With DFT-LDA, we obtain for CrAu3 (Pm-3m) (+1% biaxial strain in the (001) plane) a magnetization M of 1.10 μB/atom.